Simulation summary

When CdSnO2 (P4/nmm) (at 1 gigapascals) is calculated with rVV10, the calculated lowest direct bandgap is 1.371 eV.

We ran PET-OMAD-S+D3(BJ) (machine-learned potential) on Sn3S2Se4 (C2/m) and found that its V/N is 22.7 Å³/atom.

We ran PBEsol on ScPt3B (Pm-3m) (on the lattice of ScRh3B) (remark: doubtful: the average over energy may be far from the value at the Fermi level itself, and can even change the other way) and found that its average DOS within approximately ±0.2 eV of the Fermi level is 0.625 states/eV per atom.

When ordered AlP0.75As0.25 (Pm) is calculated with LDA (remark: doubtful: it includes the strain energy of another functional's geometry), the ΔHf is -0.56 eV atom⁻¹.